Simulation summary

At the r2SCAN level, AlH3 (Cmcm) shows a density of states effective mass for electrons of 1.6 m₀, an effective DOS N_c (T = 300 K) of 4.9e+19 cm^-3, a ΔE to next CB of 1.26 eV, a m_h* of 1.1 m₀, a m_dh* of 1.4 m₀ and a N_v at 300 K of 4.2e+19 cm^-3.
At the r2SCAN level, Pd4 Si2 Sr1 (P4_2/mnm, tetragonal) shows a strontium electric field gradient (V_zz) of -3.34 ×10²¹ V/m², a (V_xx − V_yy)/V_zz at the Sr site of 0.60, a Sr quadrupolar coupling magnitude of 24.6 MHz, a position of the highest-frequency peak in the strontium NQR spectrum of 3.99 MHz, a palladium electric field gradient (V_zz) of -4.94 ×10²¹ V/m² and a (V_xx − V_yy)/V_zz at the Pd site of 0.23.